DFT results

monoclinic InGaO$_3$ (under biaxial strain of +1.6% in the (001) plane, other dimensions fixed) was studied in DFT (LDA), where its mean electron mass equals 0.19 electron masses.

Within GLLB-SC, Ca$_2$OS [P$\bar{4}$m2] is found to have a mean electron mass of 0.53 electron masses.

Within DFT-r2SCAN, CsGeBr$_3$ [Pm$\bar{3}$m] (fixed CsSnBr$_3$ cell) is found to have a mean electron mass of 0.20 electron masses.

Within DFT-PBE, cubic SrHfO$_3$ is found to have a mean electron mass of 0.49 electron masses.

Within DFT-r2SCAN, BeY$_2$P$_2$S [P$\bar{6}$m2] is found to have a mean electron mass of 0.60 electron masses.

Within DFT-PBEsol, 2H-AlN (+2% axial strain along [0001] at fixed cross-section) is found to have a mean electron mass of 0.29 electron masses.

Within DFT-PBE, a nanosheet of Hf$_3$TiSe$_8$ (ΔL/L$_0$ = +1% along the in-plane direction orthogonal to a shortest lattice vector, other dimensions clamped) (remark: doubtful: the gap is so narrow that the bands may be inverted) is found to have a mean electron mass of 0.45 electron masses.

InAuS$_3$ [C2/c] (ε$_{biax}$ = -2.4% in the (100) plane) was studied in DFT-PBE, where its mean electron mass equals 0.54 electron masses.

Mg$_2$GeSnO$_6$ [Cc] (ε$_{biax}$ = +1.5% in the (100) plane) was studied in AM05, where its mean electron mass equals 0.36 electron masses.

Within GLLB-SC, Cs2NaInCl6 [Fm-3m] is found to have a mean electron mass of 0.56 electron masses.

Within DFT-PBE, Mg$_3$Cd$_2$O$_5$ [Immm] (ε$_{biax}$ = +3% in the (001) plane) is found to have a mean electron mass of 0.24 electron masses.

Within DFT-PBEsol, HfSi5N8 [R-3m] is found to have a mean electron mass of 0.45 electron masses.

Within DFT-PBEsol, TiO2(B) [C2/m] is found to have a mean electron mass of 2.00 electron masses. Experiment gives TiO2 (anatase, I41/amd) an electron mass of 1 m_e (single crystal).

Within DFT-PBE, LaBiGa2O6 [P-3m1] is found to have a mean electron mass of 0.53 electron masses.

A nanosheet of Zr$_3$TiS$_8$ (fixed HfZr$_3$S$_8$ cell) was studied in DFT-PBE, where its mean electron mass equals 0.59 electron masses.

Within DFT (LDA), AlSi$_2$TaO$_8$ [I$\bar{4}$m2] is found to have a mean electron mass of 1.17 electron masses.

K$_3$NaTe$_2$O$_6$ [P$\bar{3}$] was studied in MS2, where its mean electron mass equals 1.20 electron masses.

Sc3Ga2AlN6 [Cm] (-0.8% biaxial strain in the (100) plane) was studied in AM05, where its mean electron mass equals 0.33 electron masses.

MgHg$_2$Zn$_2$S$_5$ [Imm2] was studied in revTPSS, where its mean electron mass equals 0.14 electron masses.

Within DFT-r2SCAN, wolframite NiWO$_4$ (under uniaxial strain of -1.2% in the [001] direction) is found to have a mean electron mass of 1.07 electron masses.

Within DFT (LDA), a sheet of HgBr2 is found to have a mean electron mass of 0.48 electron masses.

Within MS2, BN [F$\bar{4}$3m] is found to have a mean electron mass of 0.37 electron masses.

Within DFT-PBEsol, Cd2SSe [R3m] is found to have a mean electron mass of 0.08 electron masses.

MgSbF$_5$ [P2$_1$/c] was studied in DFT (LDA), where its mean electron mass equals 0.88 electron masses.